Calculated properties

Mo2Sn3S6Se4 (space group P3m1), on the lattice of V2Sn3S6Se4
functional: r2SCAN+rVV10
remark: doubtful: the average over energy may be far from the value at the Fermi level itself, and can even change the other way
density of states within about 0.4 eV of the Fermi energy: 0.306 states/eV per atom

Cu₂Ni₃Pt (space group P3̄m1, trigonal)
functional: r2SCAN+rVV10
density of states within about 0.4 eV of the Fermi energy: 0.918 states/eV per atom
spin polarisation near the Fermi level: -60.50 %
maximum spin magnetic moment on a single atom: 0.730 Bohr magnetons

NbCaO₂ (space group R3̄m, rhombohedral)
functional: DFT-LDA
density of states within about 0.4 eV of the Fermi energy: 0.291 states/eV per atom

TaZrMg₂N₄ (space group P2/m, monoclinic)
functional: MGGAC
density of states within about 0.4 eV of the Fermi energy: 0.202 states/eV per atom

Ag2BiAsSe4 (space group Imma)
functional: DFT-LDA
density of states within about 0.4 eV of the Fermi energy: 0.168 states/eV per atom

phosphorus (space group Pa3̄, cubic), at 1.5 GPa
functional: DFT-LDA
remark: doubtful
density of states within about 0.4 eV of the Fermi energy: 0.356 states/eV per atom

SnCdMg₃O₆ (space group R3m, rhombohedral)
functional: r²SCAN
density of states within about 0.4 eV of the Fermi energy: 0.277 states/eV per atom

Pb₂Ta (space group Fddd, orthorhombic)
functional: vdW-DF-cx
density of states within about 0.4 eV of the Fermi energy: 0.541 states/eV per atom

C₈H₆N₂O₂Te₄ (space group P1̄, triclinic), at 1.5 GPa
functional: r2SCAN+D3(BJ)
density of states within about 0.4 eV of the Fermi energy: 0.067 states/eV per atom

In8C4S2TeSe (space group Imm2)
functional: r²SCAN
density of states within about 0.4 eV of the Fermi energy: 0.193 states/eV per atom

PbTl₅Au₆Ba₂ (space group Pm, monoclinic)
functional: AM05
density of states within about 0.4 eV of the Fermi energy: 0.366 states/eV per atom

Cu₂La₂O₅ (space group Pbam, orthorhombic), -1.6% biaxial strain in the (100) plane
functional: r2SCAN+SOC
density of states within about 0.4 eV of the Fermi energy: 0.241 states/eV per atom

InFe₂Si (space group P4/mmm, tetragonal), spins ferromagnetic
functional: DFT-LDA
density of states within about 0.4 eV of the Fermi energy: 1.013 states/eV per atom
spin polarisation near the Fermi level: -34.36 %
maximum spin magnetic moment on a single atom: 0.623 Bohr magnetons

MoWSi₄C₆ (space group P3m1, trigonal)
functional: r²SCAN
density of states within about 0.4 eV of the Fermi energy: 0.293 states/eV per atom

Ta₂Sn₂S₅Se₃ (space group P3m1, trigonal), at 3 GPa
functional: HSE06+D3(BJ)
density of states within about 0.4 eV of the Fermi energy: 0.234 states/eV per atom

Ga3Al3N5As (space group Pmm2)
functional: MS2
density of states within about 0.4 eV of the Fermi energy: 0.085 states/eV per atom

Mn₂LaSi₂N (space group Cmmm, orthorhombic), +1% uniaxial strain along [100], other dimensions held
functional: GGA-PBEsol
density of states within about 0.4 eV of the Fermi energy: 0.690 states/eV per atom
maximum spin magnetic moment on a single atom: 1.914 Bohr magnetons
total energy per atom referenced to zero strain: 1.223 meV/atom
σ (uniaxial, tension positive): 2.901 GPa

BiNi₄Hf₄Sb₃ (space group Pmm2, orthorhombic)
functional: r2SCAN+rVV10
density of states within about 0.4 eV of the Fermi energy: 0.553 states/eV per atom
energy per atom referenced to the Fmm2 atomic arrangement: -0.750 meV/atom

Nb2IrCo (space group R-3m)
functional: BLYP
density of states within about 0.4 eV of the Fermi energy: 1.503 states/eV per atom
maximum spin magnetic moment on a single atom: 1.137 Bohr magnetons

Ru₇Si₂O₁₂ (space group C2/c, monoclinic)
functional: rMS-RPBEl
density of states within about 0.4 eV of the Fermi energy: 0.438 states/eV per atom

NbV₅Ta (space group P1̄, triclinic), at 5 GPa
functional: HSE
density of states within about 0.4 eV of the Fermi energy: 1.125 states/eV per atom

SnCuPd₂ (space group Pmmn, orthorhombic)
functional: DFT-LDA
density of states within about 0.4 eV of the Fermi energy: 0.384 states/eV per atom

GaMg₂ (space group P6̄2c, hexagonal)
functional: AM05
density of states within about 0.4 eV of the Fermi energy: 0.347 states/eV per atom

Zr₃HfSiC₂ (space group Cmcm, orthorhombic)
functional: HSE03
density of states within about 0.4 eV of the Fermi energy: 0.373 states/eV per atom